Formula  Case  Method  Remark  Surface reaction barrier starting from the adsorbed state [eV]  ΔE‡ relative to the separated reactants [eV]
bare (111) face of copper  reaction SiMe3(NHSiMe3) → C6H18NSi2* + H* (by C-H scission; SiMe3(NHSiMe3) = hexamethyldisilazane), 0.88 nm² cell  optB88-vdW//r2SCAN+rVV10  r2SCAN+rVV10 missed its lab check on barriers; crowded by its periodic images  1.48  0.63